Simulation summary

1. Al1 B1 Cu2 Se4 [I-4, #82]: GGA-PBEsol bulk elastic modulus 86 GPa